rock salt MgO, H substitutional on O (H_O), defect charge of +1
functional: HSE06
nearest-neighbor H–Mg distance (6 Mg atoms): 2.19 Å
H–Mg bond-stretching force constant (6 nearest Mg neighbours): -0.4 eV/Å²

reaction IrH(PF3)4(g) + 1/2 Si2H6(g) → IrSi(s) + 4 PF3(g) + 2 H2(g)
functional: ωB97M-V with measured sublimation enthalpies and rev-vdW-DF2's formation energy of the solid
remark: this method missed its lab check
enthalpy change of the reaction at 298 K: 0.80 eV

hydroxylated (101) face of α-cristobalite (SiO2) bearing 4.9 Q³ silanols per nm², etch step (*NH)(*O)2SiF + HF(g) + NH3(g) → (*NH)(*O)SiF2 + *OH + NH3(g) (HF breaking the Si-O back bond, with NH3 as the proton's relay; NH in place of one of the site's O neighbours), computational cell spanning 1.63 nm² in the surface plane
functional: r²SCAN+rVV10
remark: this method missed its lab check on barriers; a barrierless path may exist; a better way to the gas may need less; a lower adsorbed state, with the proton already passed, may exist; the saddle may be that of another motion
overall activation energy (maximum energy rise from any state to any later state, desorption included): 1.66 eV

cyclo[CH(SiH3)CHCHCHCH](a) → Cp(a) + SiH3(a) step on a CoSi2(111) slab with Si termination
functional: rev-vdW-DF2
Si-C separation at the saddle point for the dissociating bond: 2.28 Å
TS imaginary mode frequency with a frozen slab (absolute value): 234 cm-1
net Bader charge of the adsorbate at the transition state: -0.37 e
E_ZPE(TS) − E_ZPE(IS): -0.05 eV

gas-phase dissociative ionization e⁻ + GeCl2(NEtMe) → GeCl2⁺ + NEtMe + 2 e⁻
functional: ωB97M-V//ωB97X-D3(BJ)
remark: not checked against measurements
thermochemical threshold E_th(0 K): 11.25 eV

the aqueous cleavage of the Si-N bond of Si(OSiH3)3-NHSiH3 (a cluster model of silicon oxynitride) by water, 3 further explicit waters, in pure water, associative path
functional: ωB97M-V/SMD//B3LYP-D4
remark: this method missed its lab check; in ωB97M-V/SMD it lies below a neighboring minimum, so is no barrier from that side
ΔG‡ for H transfer via TS3 measured from the separated reactants at 25 °C: 78.7 kJ/mol

the reaction COOH* → CO* + OH* on Si-terminated NbSi2(10-12)
functional: harmonic transition-state theory on rev-vdW-DF2
remark: this method missed its lab check on barriers; the surface itself rearranges
log10(k_f/s⁻¹) at 200 °C: 5.0
log10(k_f/s⁻¹) at 300 °C: 6.5
log10(k_f/s⁻¹) at 400 °C: 7.6
log₁₀(k_−1/s⁻¹), reverse step, per site with θ = 1 for each reacting adsorbate, T = 300 °C: -4.8

AlN(10-10), with one NH2 on each top Al and one H on each top N, band of the symmetric N-C stretch of CH3 bonded to N (mixed with the rock of CH3 bonded to N; 3 modes per cell) at the reacting site after the step N-H* + Hf(NMe2)4 → N-Hf(NMe2)3* + HNMe2, 0.9 nm² cell
functional: PBEsol
remark: not checked against measurements; the product may have lower forms
integrated IR absorption intensity per cell, polarised along the surface normal: 19 km/mol